Simulation summary

Q: What does DFT-r2SCAN give for a 2D form of LaOBiSeS (remark: doubtful: it includes the strain energy of another functional's geometry)?
A: The energy of mixing from LaOBiS2 and LaOBiSe2 as such sheets is -18.07 meV/atom.